According to DFT-r2SCAN, F interstitial migration in cubic copper (space group Fm3̄m, no. 225) (at the highest saddle for diffusion in three dimensions, F next to 4 Cu) has a closest F-Cu contact of 1.92 Å, a distance from F to the nearest ideal Cu lattice site of 1.47 Å and a fluorine hopping distance of 1.55 Å.